[HSE06 on r2SCAN geometries] amorphous InGaZnO4, Ga atom (neighbours O at 1.85, 1.85 and 1.88 Å; nearest metal Ga at 2.78 Å; 1.86 Å from the defect) with the most spin in its sphere at an O vacancy holding one H (charge 0; as H on metal; the missing O was bonded to 1 Ga and 2 Zn; nearest metals Zn at 1.8 Å, Ga at 1.9 Å, Zn at 2.0 Å, Zn at 2.7 Å and Zn at 3.3 Å) (remark: a learned potential made the glass; it may ionize in a larger cell; this form is never the stable one in HSE06): s-like net spin within the atom's PAW radius = 0.132 electrons, l = 1 projected spin population in the atom's PAW augmentation sphere = 0.126 electrons, spin-up minus spin-down d occupation in the atom's PAW sphere = 0.007 electrons